Hf7TiN4 [Imm2] by r²SCAN (remark: doubtful: the cell and its end members may not have kept one structure) => mixing enthalpy with respect to P42/mnm Ti2N and P42/mnm Hf2N 17.22 meV per atom